Calculated properties

OFR2 gives indium nitride (InN) (P6̄m2, #187) an electronic density of states near the Fermi level (within about 0.2 eV) of 0.167 states/eV per atom and an average vF of 3.759 10⁵ m/s.
M11-L predicts that Mo2ReS4Se2 (Cm) (at 4 GPa) has an electronic density of states near the Fermi level (within about 0.2 eV) of 0.521 states/eV per atom.
LDA predicts that Ga₂SeTe₂ (R3m, #160) (using the Sb₂SeTe₂ cell parameters) (remark: doubtful: a control may not isolate what it is meant to, or may not be quite as described) has an electronic density of states near the Fermi level (within about 0.2 eV) of 0.403 states/eV per atom.
r²SCAN predicts that molybdenum rhenium boride (MoRe₂B₄) (Immm, #71) (using the MoMn₂B₄ cell parameters) has an electronic density of states near the Fermi level (within about 0.2 eV) of 0.427 states/eV per atom.
WC predicts that intermetallic Nb₄Cu₃ (P6/mmm, #191) has an electronic density of states near the Fermi level (within about 0.2 eV) of 0.915 states/eV per atom.
r²SCAN predicts that intermetallic Sr₂MgAg₄Ga₃ (P4̄m2, #115) has an electronic density of states near the Fermi level (within about 0.2 eV) of 0.497 states/eV per atom.
MS-PBEl predicts that tantalum tungsten boride (Ta₂WB₆) (R3̄m, #166) ([112̄0] axis strained by +2%, remaining dimensions unchanged) has an electronic density of states near the Fermi level (within about 0.2 eV) of 0.363 states/eV per atom, a strain energy of 6.496 meV per atom and a uniaxial stress (+ tensile, − compressive) of 11.52 GPa.
PBEsol gives tungsten boride (W₂B₃) (Imm2, #44) an electronic density of states near the Fermi level (within about 0.2 eV) of 0.260 states/eV per atom.
HSE06 predicts that cesium hafnium iodide (CsHfI₃) (P6₃/mmc, #194) has an electronic density of states near the Fermi level (within about 0.2 eV) of 0.445 states/eV per atom.
BEEF-vdW gives barium platinum arsenide (BaPtAs₂) (Cmcm, #63) an electronic density of states near the Fermi level (within about 0.2 eV) of 0.352 states/eV per atom.
AM05 predicts that MoAgCl6 (R-3) (+2% uniaxial strain along [1-100]) has an electronic density of states near the Fermi level (within about 0.2 eV) of 0.616 states/eV per atom, a spin polarization around the Fermi energy of 95.71 % and a highest spin moment of any atom of 0.847 μ_B.
rVV10 gives niobium tungsten molybdenum selenide (NbWMoSe₆) (Cm, #8) (biaxially strained by -2% in the (010) plane) an electronic density of states near the Fermi level (within about 0.2 eV) of 0.443 states/eV per atom, a strain energy of 6.369 meV per atom and a mean in-plane normal stress in the tension-positive convention of -2.454 GPa.
PBEsol gives D022 NbAl₃ (biaxially strained by +1% in the (110) plane) an electronic density of states near the Fermi level (within about 0.2 eV) of 0.167 states/eV per atom, an average vF of 2.894 10⁵ m/s, a strain energy of 3.259 meV per atom and a mean in-plane normal stress in the tension-positive convention of 3.263 GPa.
PBEsol gives intermetallic TiNb₂ (Cmcm, #63) (biaxially strained by +1% in the (100) plane) an electronic density of states near the Fermi level (within about 0.2 eV) of 1.579 states/eV per atom, a strain energy of 2.139 meV per atom and a mean in-plane normal stress in the tension-positive convention of 1.776 GPa.
PBEsol predicts that HfPd8 (I4/mmm) (+2% uniaxial strain along [001]) has an electronic density of states near the Fermi level (within about 0.2 eV) of 0.968 states/eV per atom, a strain energy of 2.299 meV per atom and a uniaxial stress (+ tensile, − compressive) of 2.252 GPa.
LDA predicts that V2TiSe4Te2 (P-6m2) (remark: doubtful: the smearing may have much effect on the result) has an electronic density of states near the Fermi level (within about 0.2 eV) of 0.867 states/eV per atom, a spin polarization around the Fermi energy of -21.84 % and a highest spin moment of any atom of 0.499 μ_B.
HISS predicts that LuNiZn4 (F-43m) has an electronic density of states near the Fermi level (within about 0.2 eV) of 0.471 states/eV per atom.
SG4 gives intermetallic TaWIrPt₅ (Amm2, #38) an electronic density of states near the Fermi level (within about 0.2 eV) of 0.643 states/eV per atom.
AM05 gives Nb (Im-3m) (+1.6% biaxial strain in the (110) plane) an electronic density of states near the Fermi level (within about 0.2 eV) of 1.563 states/eV per atom and an average vF of 5.406 10⁵ m/s.
LDA gives AlB2-type NbB2 (P6/mmm) an electronic density of states near the Fermi level (within about 0.2 eV) of 0.322 states/eV per atom and an average vF of 8.551 10⁵ m/s.
r²SCAN predicts that TiNbMn2 (P4/mmm) (on the lattice of HfNbMn2) (remark: doubtful) has an electronic density of states near the Fermi level (within about 0.2 eV) of 1.074 states/eV per atom, an average vF of 3.881 10⁵ m/s, a spin polarization around the Fermi energy of -41.24 % and a highest spin moment of any atom of 2.898 μ_B.
HSE06 predicts that intermetallic Au₅Zn₄Pb (P4/mmm, #123) has an electronic density of states near the Fermi level (within about 0.2 eV) of 0.236 states/eV per atom.
r²SCAN gives intermetallic Ru₃Ni₂Cu (P4mm, #99) (using the Co₃Ni₂Cu cell parameters) an electronic density of states near the Fermi level (within about 0.2 eV) of 0.969 states/eV per atom.
r2SCAN+D4 predicts that gold aluminum carbide (Au₂Al₂C₃) (R3m, #160) has an electronic density of states near the Fermi level (within about 0.2 eV) of 0.393 states/eV per atom.